{"formula": "LaBS3", "sg": "#33", "xc": "r²SCAN", "average Bader volume of La [Å^3]": 20.6, "average Bader volume of B [Å^3]": 4.2, "average Bader volume of S [Å^3]": 27.3}
{"formula": "CoAgTe2", "sg": "#166", "xc": "r2SCAN+rVV10", "interband imaginary permittivity ε″ at 0.5 eV": 2.4, "interband imaginary permittivity ε″ at 0.75 eV": 0.62, "interband imaginary permittivity ε″ at 1 eV": 6.8, "interband imaginary permittivity ε″ at 1.25 eV": 13, "interband imaginary permittivity ε″ at 1.5 eV": 11, "interband imaginary permittivity ε″ at 2 eV": 15}
{"formula": "Tl2CrF6", "sg": "P-3m1", "xc": "HSE", "theoretical direct gap Eg^dir [eV]": 2.41, "theoretical band gap with SOC [eV]": 2.38}
{"formula": "Co6OF11", "sg": "#5", "xc": "r2SCAN+U", "energy above the convex hull [meV per atom]": 23, "mass density [g cm⁻³]": 4.66}